DFT results

r²SCAN+rVV10 predicts that I-42d ZnGeAs2(110) on P-4m2 AlGaAs2(112) [zincblende (110)], fit 2 (remark: not checked against measurements) has a valence band offset E_v(film) − E_v(substrate) of 0.37 eV and a conduction band offset E_c(film) − E_c(substrate) of -0.41 eV.
r²SCAN+rVV10 with HSE06 band edges predicts that Immm LiC(101)/R-3m YOF(0001) has a valence band offset E_v(film) − E_v(substrate) of 1.36 eV and a conduction band offset E_c(film) − E_c(substrate) of -0.66 eV.
r²SCAN+rVV10 with HSE06 band edges gives R-3m CuAlO₂(01-12)/Pm-3m CsBr(110) a valence band offset E_v(film) − E_v(substrate) of 1.45 eV and a conduction band offset E_c(film) − E_c(substrate) of -0.62 eV.
r²SCAN+rVV10 with HSE06 band edges predicts that C2/c Nb₂O₅(111)/P2/c ScNbO₄(010) has a valence band offset E_v(film) − E_v(substrate) of 0.06 eV and a conduction band offset E_c(film) − E_c(substrate) of -0.97 eV.